{"formula": "baddeleyite (ZrO2)", "case": "Sr on the Zr site paired with Ta on the Zr site, defect charge of -1", "xc": "r2SCAN", "remark": "such values missed their lab check, which had only other elements", "initial-state shift in Zr 3d core-electron binding energy (ΔCEBE) from its perfect-crystal value, for a single atom 3.7 Å from the defect center [eV]": -0.39, "initial-state Zr 3d core-level binding energy shift relative to pristine bulk for an atom 4.5 Å from the defect center (3rd highest value among 3 inequivalent site types at that distance) [eV]": -0.32, "initial-state ΔEB(Zr 3d) w.r.t. perfect crystal (one atom at r = 4.5 Å from defect center, 2nd highest value of 3 site types at this r) [eV]": -0.20, "Zr 3d binding energy shift from the defect-free crystal in the initial-state approximation, for one atom 4.5 Å from the defect centre (highest value of 3 site types at this distance) [eV]": -0.07}